Simulation summary

1. cyclo[CCCH2CHCHCHCHCH] adsorbed on Si-terminated IrSi(011) (axes b < a < c): rev-vdW-DF2 net adsorbate charge (Bader partitioning of the electron density) -1.27 e, ΔΦ_ads at an area of 1.57 nm² per adsorbate -0.50 eV, maximum harmonic vibrational wavenumber of the adsorbate 3048 cm⁻¹
2. adsorbed CCHC(O)CHCC on Mo(110): rev-vdW-DF2 net adsorbate charge (Bader partitioning of the electron density) -2.80 e, ΔΦ_ads at an area of 1.12 nm² per adsorbate -0.20 eV, maximum harmonic vibrational wavenumber of the adsorbate 3088 cm⁻¹
3. H2S/diamond(100)-(2×1) with one H on every dimer atom, coverage 0.99 per nm², intact: r2SCAN+rVV10 Bader net charge on the adsorbed molecule or its fragments -0.01 e, adsorption-induced change in vacuum level, ΔE_vac -0.03 eV
4. atomic O adsorbed on 4H-SiC(0001), with one H on each top Si atom, coverage 1.02 per nm²: r2SCAN+rVV10 (remark: at best metastable, as a reacted form is lower in r2SCAN+rVV10; a bond of the surface opens) Bader net charge on the adsorbed molecule or its fragments -1.36 e, adsorption-induced change in vacuum level, ΔE_vac 0.05 eV, magnitude of the net Hirshfeld spin moment on the adsorbate 0.00 μB
5. SiPh(OMe)3 adsorbed on amorphous Si2N2O with 1.7 NH2, 3.4 OH and 3.4 NH per nm², coverage 0.85 per nm², intact: r2SCAN+rVV10 (remark: one small patch, and a learned potential made the glass; the surface is metastable, as it has a lower form) Bader net charge on the adsorbed molecule or its fragments 0.02 e, adsorption-induced change in vacuum level, ΔE_vac -0.53 eV
6. hexafluorobutadiene adsorbed on Si(111), with one H on each top Si atom, coverage 0.87 per nm², intact: r2SCAN+rVV10 Bader net charge on the adsorbed molecule or its fragments -0.03 e, adsorption-induced change in vacuum level, ΔE_vac -0.09 eV
7. CH4 adsorbed on aminated monoclinic HfO2(001), with 3.8 bridging NH2 and 3.8 bridging OH per nm², coverage 0.95 per nm², intact: r2SCAN+rVV10 (remark: the surface is metastable, as it has a lower form) Bader net charge on the adsorbed molecule or its fragments -0.01 e, adsorption-induced change in vacuum level, ΔE_vac -0.03 eV
8. BF3 on β-Si3N4(0001) with 6.0 F and 6.0 NH per nm², coverage 0.67 per nm², intact: r2SCAN+rVV10 Bader net charge on the adsorbed molecule or its fragments -0.01 e, adsorption-induced change in vacuum level, ΔE_vac 0.03 eV
9. atomic H coadsorbed with Cp on Ru(0001) (Cp preadsorbed at 2.5 per nm²), 1.59 nm² cell: rev-vdW-DF2 net adsorbate charge (Bader partitioning of the electron density) -0.28 e, adsorption-induced work function change -0.02 eV, maximum harmonic vibrational wavenumber of the adsorbate 1103 cm⁻¹
10. CH3CH2CH2C adsorbed on θ-CuAl2(001) with Al termination: rev-vdW-DF2 net adsorbate charge (Bader partitioning of the electron density) -2.00 e, ΔΦ_ads at an area of 1.46 nm² per adsorbate -0.08 eV, maximum harmonic vibrational wavenumber of the adsorbate 2996 cm⁻¹
11. AlMe3 adsorbed on bare Ti(0001), coverage 0.84 per nm², intact: r2SCAN+rVV10 (remark: the slab's magnetism is unchecked; the slab's magnetism is probably much exaggerated; at best metastable, as a reacted form is lower in r2SCAN+rVV10; some Bader basins are ill defined) Bader net charge on the adsorbed molecule or its fragments -1.89 e
12. Mo(C6H6)2/α-cristobalite SiO2(101), single-silanol density 4.9 nm⁻², coverage 0.61 per nm², intact: r2SCAN+rVV10 Bader net charge on the adsorbed molecule or its fragments 0.07 e, adsorption-induced change in vacuum level, ΔE_vac -0.50 eV